ordered AlAs0.25P0.25Sb0.5 in Pm / PBE+D4 / heat of formation: -0.3 eV per atom
CuIn4 in Ccce / DFT (PBEsol) / heat of formation: 0.0 eV per atom
Ca3Ag in Pm-3m / PET-OMat-S (machine-learned potential) / heat of formation: -0.1 eV per atom
Pt2Si in I4/mmm / DFT (PBE) / heat of formation: -0.7 eV per atom; vs measured: formation enthalpy = -0.737 eV/atom (298 K)
titanium dioxide in P6_3/mmc / MACE-MPA-0 (machine-learned potential) / heat of formation: -3.2 eV per atom; vs measured: TiO2 (rutile, P42/mnm): formation enthalpy = -3.262 eV/atom
ZrCoNiSi2 in I-4m2 / DFT-LDA (remark: doubtful: it includes the strain energy of another functional's geometry) / heat of formation: -0.8 eV per atom
CoNiAsSb in P3m1 / DFT-LDA (remark: doubtful: it includes the strain energy of another functional's geometry) / heat of formation: -0.3 eV per atom
ordered Mg0.5Cd0.5GeO3 in R3 / RPBE / heat of formation: -1.6 eV per atom
Zr3Ru3VSi2 in P-62m / PW91 (remark: doubtful: it includes the strain energy of another functional's geometry) / heat of formation: -0.7 eV per atom
rock-salt ScN in Fm-3m / r2SCAN meta-GGA (remark: doubtful: it includes the strain energy of another functional's geometry) / heat of formation: -2.2 eV per atom; vs measured: formation enthalpy = -284.5 kJ/mol, or -1.474 eV/atom (single crystal, 298 K)
Sr3Zn4Sb4 in Immm / revPBE (remark: doubtful: it includes the strain energy of another functional's geometry) / heat of formation: -0.5 eV per atom
ordered LiAl0.5In0.5Te2 in I-4 / MACE-MPA-0 (machine-learned potential) / heat of formation: -0.7 eV per atom